First-principles data

Q: What does PBEsol give for Ir3Co4Ni (space group No. 99) (same cell size and shape as Ir3Co4Pt) (remark: doubtful: the k-mesh, or the interpolation on it, may be too coarse)?
A: The magnetocrystalline anisotropy energy (MAE, easy axis positive) is -0.377 meV/atom and the magnetocrystalline anisotropy energy density (positive for an easy axis) is -4.874 MJ/m³.

Q: What does rev-vdW-DF2 give for 1T-VTe2 (space group P-3m1) (+3% biaxial strain in the (0001) plane, other dimensions held) (remark: doubtful)?
A: The magnetocrystalline anisotropy energy (MAE, easy axis positive) is -0.269 meV/atom and the magnetocrystalline anisotropy energy density (positive for an easy axis) is -1.644 MJ/m³.

Q: What does PBEsol give for Cr5Ir (space group No. 123) (remark: doubtful)?
A: The magnetocrystalline anisotropy energy (MAE, easy axis positive) is -0.095 meV/atom and the magnetocrystalline anisotropy energy density (positive for an easy axis) is -1.305 MJ/m³.

Q: What does PBEsol give for MnAuIn (space group No. 107) (remark: doubtful)?
A: The magnetocrystalline anisotropy energy (MAE, easy axis positive) is -0.309 meV/atom and the magnetocrystalline anisotropy energy density (positive for an easy axis) is -2.862 MJ/m³.

Q: What does LDA give for MnPtCu2 (space group No. 123) (P = 10 GPa) (remark: doubtful)?
A: The magnetocrystalline anisotropy energy (MAE, easy axis positive) is -0.212 meV/atom and the magnetocrystalline anisotropy energy density (positive for an easy axis) is -2.860 MJ/m³.

Measurements on FePt3 (chemically disordered, Fm-3m) find a magnetic anisotropy constant of 0.006 MJ/m³ (film, uniaxial Ku, disordered by ion irradiation).
Task: estimate the LDA result for FePt3 (space group No. 139) (remark: doubtful: the result may have an error that comes from the set-up or the analysis).
Answer: magnetocrystalline anisotropy energy (MAE, easy axis positive) -0.243 meV/atom and magnetocrystalline anisotropy energy density (positive for an easy axis) -2.782 MJ/m³

Q: What does LDA give for Co4Pt5In (space group No. 123) (remark: doubtful)?
A: The magnetocrystalline anisotropy energy (MAE, easy axis positive) is -0.133 meV/atom and the magnetocrystalline anisotropy energy density (positive for an easy axis) is -1.584 MJ/m³.

Q: What does PBEsol give for MoIrCo6 (space group No. 123) (remark: doubtful)?
A: The magnetocrystalline anisotropy energy (MAE, easy axis positive) is 0.295 meV/atom and the magnetocrystalline anisotropy energy density (positive for an easy axis) is 4.232 MJ/m³.